DFT results

crystal, symmetry, method, bulk modulus [GPa]
SnHfSe2Te2, P-3m1, rVV10, 32
Sc2Ba3O7, I4/mmm, GGA-PBEsol, 108
Zn6CdZr2, P6/mmm, GGA-PBEsol, 93
ordered Zn2Sn0.5Si0.5O4, I-4, GGA-PBEsol, 116
InCuCl4, I-4, PET-OMAD-S (machine-learned potential), 5
Pt10PbGe, P-1, MACE-MPA-0 (machine-learned potential), 187
TiCdTeO6, P312, MACE-MPA-0 (machine-learned potential), 111
ZnSr5O6, C2/m, MACE-MPA-0 (machine-learned potential), 72
Cs3OI, Pm-3m, SevenNet-0 (machine-learned potential), 14
ordered Ga0.5Al0.5P0.25Sb0.75, P3m1, GGA-PBEsol, 58
W2Mo4RuRh, Pmmm, GGA-PBEsol, 299
AlCoSi, F-43m, GGA-PBEsol, 157
TiWS3Te, P3m1, HSE06+D3(BJ), 65
Y3MgC, Pm-3m, HSE, 71
LuZnAl, Imma, PET-OMAD-S (machine-learned potential), 82
ordered Ba0.2Sr0.8O, C2/m, rigid-ion Morse (force field), 71
LiTiPtIn, F-43m, GGA-PBEsol, 136
LiSbSe2, R-3m, GGA-PBEsol, 43
SbAlF6, R-3, GGA-PBEsol, 15
Ag2MgBa, R-3m, GGA-PBEsol, 36
RbNaCdS2, I-4m2, SevenNet-0+D3(BJ) (machine-learned potential), 25
MgCd2S3, I-4m2, GGA-PBEsol, 60
Ga2Zr2La, I4/mmm, PET-OMat-S (machine-learned potential), 71
RbKBr2F2, Cmcm, GGA-PBEsol, 22